Calculations on a near-interface Si vacancy at SiO₂ on Si(001) (model 3) (Si side of interface 2, 3.3 Å in, site bound to 4 Si) with TASK (remark: one site in one model; a metastable level in HSE06; a nearby site is lower; a lower state of another sort isn't counted; the defect moves or rebonds away from this site; includes a wider rearrangement of the stack; the same calculation in HSE06 missed its lab check) yield a transition level above valence band of Si (0/-2) of 0.75 eV and a transition level above valence band of Si (-1/-2) of 0.41 eV.